Calculated properties

r²SCAN gives PdLiSb (space group P6₃/mmc) a shear elastic modulus of 19 GPa and a modulus of elasticity of 53 GPa. r2SCAN+rVV10 gives Al₂Sr₃As₄ (space group C2/c) a shear elastic modulus of 31 GPa and a modulus of elasticity of 77 GPa.